Calculated properties

crystal  symmetry  theory  Pd 4d PDOS per atom integrated over occupied states  palladium 4d band centre (filled states only, Fermi level at zero) [eV]  In 5s PDOS per atom integrated over occupied states  indium 5s band centre (filled states only, Fermi level at zero) [eV]  In 5p PDOS per atom integrated over occupied states  indium 5p band centre (filled states only, Fermi level at zero) [eV]
Mg7PdIn2  C2/c  DFT-r2SCAN  9.7  -3.50  1.6  -5.56  3.5  -2.37